First-principles data

Task: estimate the r2SCAN result for tetragonal zircon bismuth orthovanadate.
Answer: temperature coefficient of the conduction band edge at room temperature (fixed lattice) -0.26 meV/K, fixed-lattice zero-point renormalisation of the conduction band edge -226 meV and fixed-lattice ΔE_CBM(300 K) -275 meV

Q: What does r2SCAN give for Be2SnSiP4 (I-4)?
A: The temperature coefficient of the conduction band edge at room temperature (fixed lattice) is -0.11 meV/K, the fixed-lattice zero-point renormalisation of the conduction band edge is -39 meV and the fixed-lattice ΔE_CBM(300 K) is -58 meV.

Q: What does r2SCAN give for ZnTiF6 (R-3)?
A: The temperature coefficient of the conduction band edge at room temperature (fixed lattice) is -0.95 meV/K, the fixed-lattice zero-point renormalisation of the conduction band edge is -739 meV and the fixed-lattice ΔE_CBM(300 K) is -909 meV.

Q: What does r2SCAN give for Sc4C3 (I-43d, no. 220)?
A: The temperature coefficient of the conduction band edge at room temperature (fixed lattice) is -0.14 meV/K, the fixed-lattice zero-point renormalisation of the conduction band edge is -56 meV and the fixed-lattice ΔE_CBM(300 K) is -78 meV.

Task: estimate the r2SCAN result for TiSnO4 (I4_1md, no. 109).
Answer: temperature coefficient of the conduction band edge at room temperature (fixed lattice) 0.00 meV/K, fixed-lattice zero-point renormalisation of the conduction band edge -166 meV and fixed-lattice ΔE_CBM(300 K) -155 meV

Task: estimate the r2SCAN result for Ag2O3 (disilver trioxide) (Fdd2, no. 43).
Answer: VBM shift per unit temperature at room temperature excluding lattice expansion 0.13 meV/K, zero-point renormalization of the valence band maximum at fixed lattice parameters 38 meV and VBM renormalization at room temperature without thermal expansion 62 meV

Q: What does r2SCAN give for Zn2TeSe (P-4m2)?
A: The VBM shift per unit temperature at room temperature excluding lattice expansion is 0.15 meV/K, the zero-point renormalization of the valence band maximum at fixed lattice parameters is 25 meV and the VBM renormalization at room temperature without thermal expansion is 58 meV.

Task: estimate the r2SCAN result for RuBi4I2 (I4/m, no. 87).
Answer: temperature coefficient of the conduction band edge at room temperature (fixed lattice) -0.15 meV/K, fixed-lattice zero-point renormalisation of the conduction band edge -21 meV and fixed-lattice ΔE_CBM(300 K) -57 meV

Q: What does r2SCAN give for InAlN2 (Pmc21)?
A: The temperature coefficient of the conduction band edge at room temperature (fixed lattice) is -0.13 meV/K, the fixed-lattice zero-point renormalisation of the conduction band edge is -74 meV and the fixed-lattice ΔE_CBM(300 K) is -95 meV.

Task: estimate the r2SCAN result for LiAlMo2O8 (lithium aluminum molybdate) (P-1, no. 2).
Answer: temperature coefficient of the conduction band edge at room temperature (fixed lattice) -0.63 meV/K, fixed-lattice zero-point renormalisation of the conduction band edge -462 meV and fixed-lattice ΔE_CBM(300 K) -584 meV

Task: estimate the r2SCAN result for LaVO4 (P4/nbm).
Answer: temperature coefficient of the conduction band edge at room temperature (fixed lattice) -0.26 meV/K, fixed-lattice zero-point renormalisation of the conduction band edge -197 meV and fixed-lattice ΔE_CBM(300 K) -239 meV

Q: What does r2SCAN give for ordered Ga0.875Al0.125P (F-43m, no. 216)?
A: The temperature coefficient of the conduction band edge at room temperature (fixed lattice) is -0.18 meV/K, the fixed-lattice zero-point renormalisation of the conduction band edge is -39 meV and the fixed-lattice ΔE_CBM(300 K) is -74 meV.